Simulation summary

PET-OMat-S (machine-learned potential) run on Cs2CdSnI6 [Fm-3m] finished: polycrystalline longitudinal elastic wave velocity vl = 2.371 km/s, transverse acoustic velocity vT in polycrystalline form = 1.204 km/s, Debye temperature ΘD from the average sound velocity = 111.5 K